DFT results

1. AgCu2PS4 [Pmn21]: DFT-HSE06 net moment 0.0 μB per atom
2. NiCoAs2 [P-3m1, trigonal]: DFT-PBEsol net moment 0.0 μB per atom
3. Bi8Ca8AgK7Cl48 [P-3, trigonal]: HSEsol net moment 0.0 μB per atom
4. Zr27TiTe26 [P-6m2]: DFT-r2SCAN (remark: the magnetic order is undecided) net moment 0.0 μB per atom
5. Zr2Y2N3 [C2/m, monoclinic]: DFT-r2SCAN net moment 0.0 μB per atom
6. AgCu2SbTe4 [I-42m]: DFT-r2SCAN net moment 0.0 μB per atom
7. AcTe2S [Cmcm]: DFT-r2SCAN net moment 0.0 μB per atom
8. Co21Cr2B6 [Fm-3m, cubic]: DFT-r2SCAN net moment 0.8 μB per atom
9. InZr3C [Cmcm, orthorhombic]: DFT-r2SCAN net moment 0.0 μB per atom
10. Sc2Sb [P4/nmm]: r²SCAN+rVV10 (remark: the magnetic order is undecided) net moment 0.1 μB per atom
11. Ti4SrBa3O12 [I4mm, tetragonal]: r²SCAN+rVV10 net moment 0.0 μB per atom
12. PtNi2Si4 [C2/m, monoclinic]: DFT-r2SCAN net moment 0.0 μB per atom
13. Ag2ZnSnS4 [I-4]: HSE06+D3 net moment 0.0 μB per atom
14. Pt2Mo-type Ni2V [Immm, orthorhombic]: r²SCAN+rVV10 net moment 0.0 μB per atom
15. Y3Cu2Ga [P21/m]: r²SCAN+rVV10 net moment 0.0 μB per atom
16. Al2CdAu7 [P21, monoclinic]: DFT-r2SCAN net moment 0.0 μB per atom
17. Al3Zr5N [P63/mcm, hexagonal]: DFT-r2SCAN net moment 0.0 μB per atom
18. Cu15Ba16KO24 [Cm, monoclinic]: r²SCANh net moment 0.0 μB per atom
19. SnNiP [P21/c, monoclinic]: DFT-r2SCAN net moment 0.0 μB per atom
20. BeCu2GeTe4 [I-42m, tetragonal]: DFT-HSE06 net moment 0.0 μB per atom
21. SnK2Sb2Se6 [P-3, trigonal]: r²SCAN+rVV10 net moment 0.0 μB per atom
22. Ni4Y7LuF32 [Cm, monoclinic]: r²SCAN+U (remark: the magnetic order is undecided) net moment 0.0 μB per atom
23. Zr4C3 [C2/m, monoclinic]: DFT-r2SCAN net moment 0.0 μB per atom
24. Zr26HfP27 [Fm-3m, cubic]: DFT-r2SCAN net moment 0.0 μB per atom